Computed values

[PBE] orthorhombic PbSrHfSnO6 [Pmmm], at 3 GPa: cell volume per atom = 14 Å^3/atom
[PBE] TiAgGa2 [Fm-3m]: cell volume per atom = 17 Å^3/atom